decomposition of chemisorbed or physisorbed CH₃CH₂C to surface-bound CH₃CHC and H on N/Ti-terminated TiN(100) / optB88-vdW//rev-vdW-DF2 (remark: the same calculation in rev-vdW-DF2 missed its lab check) / activation barrier relative to the adsorbed reactant 0.94 eV
zirconium atom replacing molybdenum in a free-standing 2H-MoTe₂ monolayer / rev-vdW-DF2 (remark: such values missed their lab check) / trap level E_t − E_v (-2/-1) 1.04 eV / trap depth E_c − E_t (-2/-1) 0.07 eV / absolute (-1/-2) transition level (vacuum level = 0) -4.04 eV
single Mo adatom on W(110) with Ni in a quarter of its top layer / r2SCAN+rVV10 (remark: this method missed its lab check on metal adatoms; the added element's arrangement is assumed) / adsorption energy relative to the free atom (negative = bound) -5.412 eV
amorphous InGaZnO4 of low density (5.53 g/cm³), Zn atom (bonded to 4 O; 3.64 Å from the defect) at an O vacancy holding one H (charge +1; as H on metal; the missing O was bonded to 1 Ga and 2 Zn; nearest metals Ga at 1.7 Å, Zn at 1.8 Å, Zn at 2.4 Å, Zn at 3.3 Å and Zn at 3.4 Å) / r2SCAN (remark: such values missed their lab check; a learned potential made the glass) / C_Q(⁶⁷Zn) 24.2 MHz / EFG asymmetry parameter η 0.76
gas-phase reaction e + AsFCl₂ → AsCl₂ + F⁺ + 2e / CCSD(T)//ωB97X-D3(BJ) (remark: not checked against measurements) / 0 K thermochemical threshold energy 21.88 eV
Au₂Ga in Cmc2₁, geometry optimized at the r²SCAN level, axis convention a < c < b / r2SCAN + Boltzmann transport with a constant mean free path (remark: this method missed its lab check; the bands' parts of the mean Hall coefficient nearly cancel, so unequal scattering could change even its sign) / effective carrier density derived from the magnitude of the averaged Hall coefficient at 295 K 1.71 ×10²² cm⁻³ / ratio of Hall mobility to mean free path (in nm) at 295 K 1.47 cm²/(V s)
reconstructed clean β-Ga₂O₃(010) surface after adsorption of 10.2 HF molecules per nm², 1.37 nm² surface cell / HSE06//r2SCAN+rVV10 (remark: a rebuilt layer, which a real surface needn't reach) / vacuum-referenced VBM of the slab's upper half -9.11 eV / CBM of the slab's upper half vs. vacuum -3.44 eV
reaction Ir(CH2CHCH2)(CO)3(g) + AlI3(g) + 1/2 H2(g) → IrAl(s) + CH3CHCH2(g) + 3 CO(g) + 3/2 I2(g) / ωB97M(2) with measured sublimation enthalpies and rev-vdW-DF2's formation energy of the solid (remark: the same calculation in ωB97M-V missed its lab check) / ΔH_298K for the reaction 2.72 eV